## Pb$_3$Bi in Pm$\bar{3}$m, no. 221
r²SCAN results
formation energy from the elements: 0.0 eV atom⁻¹

## TlPbBi$_2$ in P4/mmm, no. 123
r²SCAN results
formation energy from the elements: 0.1 eV atom⁻¹

## La$_2$MnPdO$_6$ in P2$_1$/c, no. 14
r²SCAN results
formation energy from the elements: -2.6 eV atom⁻¹

## SrLaNiFeO$_6$ in R3, no. 146
r²SCAN results
formation energy from the elements: -2.4 eV atom⁻¹